{"compound": "low-density amorphous InGaZnO4 (4.75 g/cm³)", "system": "In atom (neighbours O at 2.05, 2.12, 2.16 and 2.24 Å; nearest metal Ga at 2.98 Å; 1.83 Å from the defect) with the most spin in its sphere at an O vacancy (charge +1; the missing O was bonded to 3 In; nearest metals In at 1.8 Å, In at 2.0 Å, In at 2.2 Å, Zn at 3.2 Å and Zn at 3.4 Å)", "method": "LAK on r²SCAN geometries", "remark": "a learned potential made the glass; this form is never the stable one in HSE06", "s-like net spin within the atom's PAW radius [electrons]": 0.082, "p-projected spin density integrated over the atomic PAW sphere [electrons]": 0.085, "l = 2 spin population in the atom's PAW augmentation sphere [electrons]": 0.003}